gas-phase reaction WF3(OH)3 → WF2(OH)3 + F by PBE0-D3(BJ) → W-F distance to the leaving ligand in the reactant 1.874 Å, total Wiberg-Mayer bond order to the leaving ligand 0.70, relaxed force constant of the bond that breaks 392 N/m, Bader charge on the leaving ligand in the reactant -0.65 e, electronic dissociation energy to unrelaxed fragments 560 kJ/mol
the reaction W(CH3)2* → W(CH3)* + CH3* on Si-terminated tetragonal WSi2(112) by RPBE//rev-vdW-DF2 (remark: no saddle, as the path falls straight to the products; the top lies below the separated reactants or products) → energy of the proposed path's top above the adsorbed reactant -0.23 eV
lutetium-doped ZrO₂, monoclinic P21/c polymorph, 18.8% cation-site substitution, 4.69% of O sites vacant as compensation, unstressed, disorder represented by a single Zr₂₆Lu₆O₆₁ quasirandom cell by LDA (remark: not checked against measurements; the polar phase is strongly distorted; the monoclinic phase is strongly distorted) → energy relative to the polar Pca21 phase -15.9 meV per formula unit
non-crystalline In–Ga–Zn oxide with [In]:[Ga]:[Zn] = 10:1:1, In atom (with a share of the trapped electrons; neighbours O at 2.06, 2.15, 2.30 and 2.40 Å; H at 1.75 Å; nearest metal Ga at 3.24 Å; 1.75 Å from the defect) at an O vacancy holding one H (charge -1; as H on metal; the missing O was bonded to 3 In; nearest metals Ga at 1.6 Å, In at 2.1 Å, In at 2.1 Å, In at 2.2 Å and In at 3.9 Å) by r²SCAN (remark: not checked against measurements; a learned potential made the glass; it may ionize in a larger cell; metals trap two of the electrons, and in HSE06 such forms are almost never as stable as charge +1; without the cell's charged background, about 0.2 eV higher per unit of positive charge; with the core hole its sign may differ) → initial-state In 1s binding-energy shift (relative to its element's mean in the defect-free film) 0.32 eV, initial-state In 1s binding-energy shift (relative to the same atom without the defect) 0.50 eV
pristine GaN(101̄0), ordered monolayer of the thiol C18H38S (R-SH → RS* + H*, R = octadecyl, H* on a surface anion), coverage 4.06 molecules nm⁻², 2 per surface cell by optB88-vdW on rev-vdW-DF2 geometries (remark: not checked against measurements) → reaction energy per molecule (from the uncoated surface and the gas, negative if favourable) -4.89 eV
transformation of surface-bound Cp into surface-bound CHCHCHCHCH on Ir(111) by rev-vdW-DF2 → C-C distance in the transition state (breaking bond) 2.02 Å, magnitude of the transition state's imaginary frequency (rigid slab) 478 cm-1, net Bader charge on the adsorbate in the transition state -0.24 e, zero-point correction to the forward barrier -0.09 eV
clean TiN(100) surface, reaction WF6 → WF6* (between the inhibitors) at a full inhibitor layer of aniline (bound by aniline → C6H6N* + ½ H2; 4.5 per nm²), less one molecule per cell,, simulation cell cross-section 1.78 nm² by optB88-vdW//r2SCAN+rVV10 (remark: not checked against measurements; the adsorbed precursor is ionized, so this holds only at about one per cell; the top may be a constrained point on the way into the layer) → activation barrier (from the adsorbed state) 0.22 eV
(0001)-oriented wurtzite-phase ZnO, surface-hydroxylated to 5.6 bridging OH groups/nm², Zn atom (in C2H5O3Zn; bonded to O, and to 2 O of the surface) of the adsorbed product of the step O-ZnEt* + O3 → O-Zn(OOOEt)* (earlier: ZnEt2 binds at O-H and loses Et as C2H6), 0.92 nm⁻² coverage by HSE06 ΔSCF on r2SCAN+rVV10 geometries (remark: its lab check passed, but had no case like this; the slab has an unscreened polarization field; the slab's own field lowers the top's lines by roughly 0.2 eV against the substrate's; the product may have lower forms) → core-level Zn 2p3/2 binding-energy shift (relative to the substrate's own line) 1.04 eV
one added water molecule (whole or as two hydroxyls) in amorphous In-Ga-Zn oxide (In:Ga:Zn = 5:1:6), mean over sites beside voids by HISS (remark: a learned potential made the glass; not checked against measurements, and a related check on crystals missed) → energy as two hydroxyls less that as the whole molecule -0.63 eV
amorphous InGaZnO4 (cooled at 3 K/ps), O atom (bonded to 2 In and 1 Ga; 3.80 Å from the defect) at interstitial H (charge +1; as a hydroxyl; nearest metals Ga at 2.3 Å, Zn at 2.4 Å, Zn at 2.5 Å, Ga at 2.6 Å and Zn at 3.2 Å) by r²SCAN (remark: such values missed their lab check; a learned potential made the glass) → quadrupole coupling C_Q of ¹⁷O 4.14 MHz, field-gradient asymmetry η 0.45
O-covered Mo(110) (0.50 ML, threefold sites, 2×1), C atom (in CH3In; bonded to 3 H and In) of reacted InMe3 (split into CH3In (on Mo) and 2 × CH3 (on Mo)), 0.89 nm⁻² coverage by RPBE ΔSCF on r2SCAN+rVV10 geometries (remark: its lab check passed, but had no case like this; other products may be lower) → core-level C 1s binding energy (from the Fermi level, calibrated to one measured line) 284.10 eV
O-deficient site (V_O) with added N close to the a-Al₂O₃/a-InGaZn₄O₇ interface, 0.1 Å deep in a-Al₂O₃, measured from interface 1 by HSE (remark: one site in one model) → net spin moment (charge state 0) 1 μB, length of the N atom's shortest bond, to Al (charge state 0) 1.92 Å, intrinsic atomic orbital (IAO) charge of the N atom (charge state 0) -1.06 e, largest Hirshfeld spin of one atom, on N (charge state 0) 0.69 μB
molybdenum hemicarbide (space group #60), H in an interstitial position (Hᵢ), most stable position, H coordination: 6 Mo + 2 C by r²SCAN → Bader charge of H -0.45 e, Bader volume of H 3.8 Å³
4H-carborundum (space group #186), O–Ga defect pair (Oᵢ–Ga(Si)), 4H polytype, charge +1, Cs symmetry, atom: the defect's O, with 1 C, 1 Si and 1 Ga as neighbours by r²SCAN → single-atom (Einstein) wavenumber (stiffest axis, with all other atoms held) 967 cm-1, single-atom (Einstein) wavenumber (middle axis, with all other atoms held) 520 cm-1, single-atom (Einstein) wavenumber (softest axis, with all other atoms held) 269 cm-1
clean MnO(100) surface, reaction Mn* + 2 Hacac(g) → Mn vacancy holding 2 H + Mn(acac)2(g) at a top Mn atom (originally bonded to 5 O), 1.35 nm^2 surface supercell by ωB97M-V//r2SCAN+rVV10 (remark: r2SCAN+rVV10 missed its lab check on which materials etch) → overall reaction energy per atom removed 0.11 eV
non-crystalline MgSiO₃, reaction Si-O + NH3 → Si-NH2 + H-O of one molecule with one Si-O bond, at a typical Si–O–Si linkage of 125°, breaking bond 1.63 Å, target Si bonded to 4 O, leaving O to 2 Si by PBE0-D3(BJ) on r2SCAN+rVV10 geometries (remark: not checked against measurements; a learned potential made the glass; other bonds change too; the search is unsure in glasses with a metal) → energy of the molecule beside the bond before it reacts (relative to the free gas and the empty glass) -1.13 eV
non-crystalline In–Ga–Zn oxide with [In]:[Ga]:[Zn] = 5:1:3, O atom (bonded to 2 Ga and 1 Zn; 3.89 Å from the defect) at interstitial H (charge -1; as H on metal; nearest metals In at 2.0 Å, In at 2.1 Å, In at 2.3 Å, Zn at 2.8 Å and Ga at 3.4 Å) by HSE06 on r2SCAN geometries (remark: such values missed their lab check; a learned potential made the glass; usually not the lowest form at this charge) → quadrupole coupling C_Q of ¹⁷O 4.28 MHz
*SiBrI → *SiI + *Br on TaSi₂(101̄2) (Si-terminated) by optB88-vdW//rev-vdW-DF2 (remark: not checked against measurements) → reaction energy (each species adsorbed separately) -0.77 eV
bare Cu2O(111), ordered monolayer of the phosphonic acid C12H11O3P (R-PO(OH)2 → RPO3H* + H*, R = biphenyl-4-yl, H* on a surface anion) by BEEF-vdW on rev-vdW-DF2 geometries (remark: not checked against measurements; a non-stoichiometric surface may be more stable; a small difference, which magnifies errors; at one density or more, not every molecule is bonded to the surface; at one density or more, protons moved, so the layer isn't quite the equation's product; at one density or more, includes a rearrangement of the surface) → reaction energy per added molecule (on going from 3.23 to 4.84 per nm², negative if favourable) -0.3 eV
t-KNbO₃(001) (space group P4mm) between TiN(001) electrodes in short circuit, 17 cation planes thick, ending in KO, rock-salt TiN strained to fit the film, abrupt single-domain model, polarity named as it started by TASK on r2SCAN+rVV10 geometries (remark: not checked against measurements; the electrode is strained by up to 6.0%; the film lost most of its polarization as it relaxed; carriers spilled into the film in r2SCAN+rVV10, so barriers and fields reflect a pinned band edge, not the interface; rough, as the potential in the film isn't linear) → out-of-plane electric field in the film (negative if it opposes the polarization) 0.1 MV/cm
hydroxylated monoclinic HfO₂(1̄11) surface (2.3 terminal OH/nm², 2.3 bridging OH/nm²), C atom (in C2H6HfO2; bonded to 3 H and O; C-O 1.40 Å) of the adsorbed product of the step O-H* + O-Hf(OMe)3* → (O)2Hf(OMe)2* + MeOH (earlier: Hf(OMe)4 monomer binds at O-H and loses OMe as MeOH), 0.76 nm⁻² coverage by HSE06 ΔSCF on r2SCAN+rVV10 geometries (remark: its lab check passed, but had no case like this; the product may have lower forms) → core-level C 1s binding energy (from the vacuum level of the adsorbate-free surface, calibrated to one measured line) 291.85 eV
Ag substituting for Ti at the (011) twin boundary in C54 TiSi2, one solute atom per 1.13 nm², with a the shortest axis and c the longest by RPBE (remark: not checked against measurements; the fracture surfaces are metastable) → Rice-Wang change in the work of separation per solute atom (negative if embrittling) (solute left where the cleavage finds it) -1.81 eV
reaction CrO₂F₂(g) + e⁻ → CrOF₂⁻(g) + O(g) by B2GP-PLYP-D3(BJ)//ωB97X-D3(BJ) (remark: not checked against measurements; the double hybrid and the other functionals disagree) → thermochemical threshold energy at 0 K 3.46 eV
YPt2In (space group P63/mmc), r2SCAN structure by LAK → ballistic conductance per area (across the (0001) plane) 0.442 ×10¹⁵ S/m², ballistic conductance per area (across the (10-10) plane) 0.591 ×10¹⁵ S/m², ballistic conductance per area (across the (11-20) plane) 0.581 ×10¹⁵ S/m², ballistic conductance per area (across the (10-11) plane) 0.580 ×10¹⁵ S/m²